Simulation summary

Crystal; Symmetry; Method; Remark; Mixing enthalpy with respect to Cc Ba2WO3F4 and Cc Ca2WO3F4 [meV/atom]
Ba3CaW2O6F8; P1; PET-OMAD-S (machine-learned potential); doubtful: the cell and its end members may not have kept one structure; 8.570
BaCaWO3F4; Cc; PET-OMAD-S (machine-learned potential); doubtful: the cell and its end members may not have kept one structure; -15.12